With r²SCAN+rVV10, we obtain for a neutral vacant scandium site (Va_Sc) (site 3 of 3) in Sc5CuZn4 (P4/mmm, tetragonal) (40-atom cell) a density of states within about 0.4 eV of the Fermi level of 0.709 states/eV per atom.
With r²SCAN+rVV10, we obtain for silicon-site manganese (Mn_Si) in ordered Ge0.75Si0.25 (R-3, rhombohedral) (1 in 16) a substitution energy of 0.34 eV.